First-principles data

| formula | case | functional | remark | ML thickness (top atom of uncoated substrate to top atom of film, leaving out H) [Å] |
|---|---|---|---|---|
| Au(111) (clean surface) | ordered monolayer of the thiol C11H24OS (R-SH → RS* + ½ H2, R = 11-hydroxyundecyl), packing density 4.58 molecules/nm², 1 per supercell | rev-vdW-DF2 | this kind of calculation missed its lab check; without the metal adatoms that real thiolates bind; without the herringbone reconstruction | 13.4 |
| Co(0001) (clean surface) | ordered monolayer of the carboxylic acid C12H24O3 (R-COOH → RCOO* + ½ H2, R = 11-hydroxyundecyl), packing density 4.76 molecules/nm², 1 per supercell | rev-vdW-DF2 | this kind of calculation missed its lab check | 15.1 |
| Ni(111) (clean surface) | ordered monolayer of the sulfonic acid C6H6O3S (R-SO3H → RSO3* + ½ H2, R = phenyl), packing density 4.81 molecules/nm², 2 per supercell | rev-vdW-DF2 | this kind of calculation missed its lab check | 7.0 |
| unfunctionalized ZrN(100) | ordered monolayer of the amine C12H27N (R-NH2 → RNH2*, R = dodecyl), packing density 3.82 molecules/nm², 2 per supercell | rev-vdW-DF2 | this kind of calculation missed its lab check | 12.4 |
| bare w-ZnO(10-10) | ordered monolayer of the phosphonic acid C11H25O4P (R-PO(OH)2 → RPO3H* + H*, R = 11-hydroxyundecyl, H* on a surface anion), packing density 3.98 molecules/nm², 2 per supercell | rev-vdW-DF2 | this kind of calculation missed its lab check; a proton has passed between the heads, so the equation gives their average form | 13.9 |
| Ag(111) (clean surface) | ordered monolayer of the phosphonic acid C7H9O3P (R-PO(OH)2 → RPO3H* + ½ H2, R = benzyl), packing density 3.47 molecules/nm², 1 per supercell | rev-vdW-DF2 | this kind of calculation missed its lab check | 7.0 |
| bare monoclinic HfO2(001) | ordered monolayer of the alcohol C10H5F17O (R-OH → RO* + H*, R = 1H,1H,2H,2H-perfluorodecyl, H* on a surface anion), 1.9 molecules per nm², 1 per cell | rev-vdW-DF2 | this kind of calculation missed its lab check; the reference surface relaxed to a lower form | 8.1 |
| unfunctionalized TiN(100) | ordered monolayer of the sulfonic acid C6H6O3S (R-SO3H → RSO3* + ½ H2, R = phenyl), packing density 3.74 molecules/nm², 1 per supercell | rev-vdW-DF2 | this kind of calculation missed its lab check | 6.3 |
| unfunctionalized RuAl(110) | ordered monolayer of the sulfonic acid C10H5F17O3S (R-SO3H → RSO3* + ½ H2, R = 1H,1H,2H,2H-perfluorodecyl), packing density 2.66 molecules/nm², 1 per supercell | rev-vdW-DF2 | this kind of calculation missed its lab check; r2SCAN+rVV10's magnetism here may be an artefact | 12.7 |
| Ta(110) (clean surface) | ordered monolayer of the thiol C7H8S (R-SH → RS* + ½ H2, R = benzyl), packing density 5.21 molecules/nm², 2 per supercell | rev-vdW-DF2 | this kind of calculation missed its lab check | 7.1 |
| unfunctionalized MgO(100) | ordered monolayer of the thiol C6H6S (R-SH → RS* + H*, R = phenyl, H* on a surface anion), packing density 3.25 molecules/nm², 2 per supercell | rev-vdW-DF2 | this kind of calculation missed its lab check; protons moved, so the layer isn't quite the equation's product | 5.2 |
| unfunctionalized AlN(10-10) | ordered monolayer of the thiol C11H22S (R-SH → RS* + H*, R = undec-10-enyl, H* on a surface anion), packing density 3.24 molecules/nm², 1 per supercell | rev-vdW-DF2 | this kind of calculation missed its lab check | 10.1 |
| Pt(111) (clean surface) | ordered monolayer of the carboxylic acid C12H22O2 (R-COOH → RCOO* + ½ H2, R = undec-10-enyl), packing density 3.75 molecules/nm², 1 per supercell | rev-vdW-DF2 | this kind of calculation missed its lab check | 12.6 |